DFT results

| Formula | Symmetry | Functional | Bulk modulus [GPa] |
|---|---|---|---|
| Hf6Pt7Ge3As4 | R3 | GGA-PBEsol | 143 |
| Mo2Te3Se | P2_1/m, no. 11 | r2SCAN+rVV10 | 41 |
| calcium hafnium nitride CaHf2N3 | Immm, no. 71 | r²SCAN | 161 |
| terbium beryllium phosphide TbBeP | P6_3/mmc, no. 194 | r²SCAN | 115 |
| Rb4Fe16GeTe19 | C2, no. 5 | r²SCAN | 17 |
| Ba7Ta6O21 | R-3m | r2SCAN+rVV10 | 148 |
| ScTa24As16S16 | Pm | r²SCAN | 86 |
| intermetallic Sc6AgPb | P-6m2, no. 187 | r²SCAN | 68 |
| intermetallic CoNi2 | P6_3/mmc, no. 194 | r²SCAN | 217 |
| Ga5O6N | C2/m, no. 12 | r2SCAN+rVV10 | 161 |
| beryllium tungsten nitride BeWN2 | P6_3mc, no. 186 | r²SCAN | 307 |
| V2Sb2O7 | P2_1/c, no. 14 | r2SCAN+U | 49 |
| AgPO3 | P2_1/c, no. 14 | r²SCAN | 39 |
| BiZn3O3F5 | P21/m | r2SCAN+rVV10 | 124 |
| indium gallium aluminum antimonide In2GaAl14Sb17 | Cm, no. 8 | r2SCAN+rVV10 | 56 |
| Rb2BeSiS4 | C2/c | r²SCAN | 32 |
| ZrTaCN | P4/mmm | r²SCAN | 297 |
| Hf3InB4Bi | P3m1, no. 156 | r²SCAN | 97 |
| TaMo7Ge4Si12 | I4/mmm, no. 139 | r²SCAN | 204 |
| YOI | P4/nmm, no. 129 | r²SCAN | 27 |
| Pr2ZrIr | P4/nmm | r²SCAN | 62 |
| CsNaGeSi5As6 | P2_1/m, no. 11 | r²SCAN | 28 |
| Ir2Sn4GeSi | P21 | r²SCAN | 92 |
| magnesium molybdenum oxide Mg3Mo7O24 | P2_1, no. 4 | r2SCAN+U | 25 |